First-principles data

Crystal  Space group  Method  m*_DOS (electrons, G0W0) [m_0]
BaZr(BO3)2  R-3c  G0W0@r2SCAN, with spin-orbit coupling where it matters, at 300 K  1.57
K2Zn3SiAs4  C222  G0W0@r2SCAN, with spin-orbit coupling where it matters, at 300 K  0.36
Ag2SnTe2S  Cmc21  G0W0@r2SCAN, with spin-orbit coupling where it matters, at 300 K  0.12
LaTaO4  Cmc21  G0W0@r2SCAN, with spin-orbit coupling where it matters, at 300 K  4.47